Computed values

Formula, Symmetry, Case, Functional, Remark, Energy of substitution [eV]
Mg3Ca, "P6_3/mmc, #194", "hafnium-on-calcium substitution (Hf_Ca), site fraction 1/12", r2SCAN+SOC, doubtful: it includes the strain energy of another functional's geometry, 1.08
Ta4AuC2As, P-6m2, "Si substituting for As, 1 in 4", HSE06 hybrid DFT, -, 0.43